1. Mo2AsS2 (space group P21/m): HSE06 computed band gap Eg 0.0 eV
2. Sc2N (space group P63mc), (11-20) facet, 6.4 Å film: HISS computed band gap Eg 0.0 eV
3. TiTa2Nb2C4 (space group Cm): PBEsol computed band gap Eg 0.0 eV
4. ordered InAs0.4Sb0.6 (space group Imm2), (1 0 0) facet, 9.0 Å film: PBEsol computed band gap Eg 0.8 eV; vs lab value: bulk InAs0.4Sb0.6 (alloy, F-43m): optical gap 0.1 eV (298 K, approximate composition of gap minimum; may be raised by Moss-Burstein shift, optical absorption)
5. NaYTl2Cl6 (space group R-3), (11-20) facet, 11.3 Å film: SOGGA computed band gap Eg 3.7 eV
6. BaNiO3 (space group P63mc): revM06 computed band gap Eg 4.9 eV
7. MgCd3Zn2S6, (10-10)-oriented slab, about 12 Å thick ({11-20} on the underlying hexagonal axes), with Te for the outermost S: HSE06 computed band gap Eg 3.2 eV
8. Sc3CoIn2 (space group P4/mmm), (1 1 0) facet, 9.0 Å film: HSE06 computed band gap Eg 0.0 eV
9. NiCu6 (space group P-1): vdW-DF computed band gap Eg 0.0 eV
10. Y2OS2 (space group P21/c), (001) surface, 13.4 Å film: HSE03 computed band gap Eg 3.3 eV
11. Ba7Sr4Ca (space group P-3m1), (10-10) facet, 17.5 Å film: HSE06 computed band gap Eg 0.0 eV
12. ordered K0.5Rb1.5TeBr4I2 (space group Pm): HSE06 computed band gap Eg 2.5 eV